Calculated properties

formula  symmetry  theory  remark  result
KSrLaTi2ReO9  P3m1  r2SCAN+U  -  volume 12 Å³ per atom
NbMn6AlC2 (311) surface  Fm-3m  r2SCAN  -  surface energy 2.2 J/m²
LaBiRuO5  P21/c  r2SCAN+rVV10  the magnetic order is undecided  largest atomic moment 1.08 μB; magnetisation 0.22 T; size of the spin polarisation at Fermi level 100 %; lead of parallel spins over the best other order 0.0 meV per magnetic atom
Mn2Pd  Cmmm  r2SCAN  -  shear modulus 59 GPa; Young's modulus 153 GPa
MgAl2Se4 (103) surface  I-4  r2SCAN+rVV10  -  surface energy 0.8 J/m²
AcFe5P3  Cmcm  r2SCAN  -  volume 15 Å³ per atom
MnO3 (manganese(VI) oxide)  R-3c  r2SCAN  -  volume 10 Å³ per atom
RbLi(NO3)2 (101) surface  P21  r2SCAN  -  surface energy 0.2 J/m²